{"formula": "Sn2Pb4SeSTe4", "sg": "Cm, monoclinic", "xc": "r²SCAN", "bulk modulus B_0 [GPa]": 29}
{"formula": "Al2Cd2Se5", "sg": "P-3m1, trigonal", "xc": "rVV10", "c44 [GPa]": 12.50, "Poisson's ratio (Hill)": 0.312}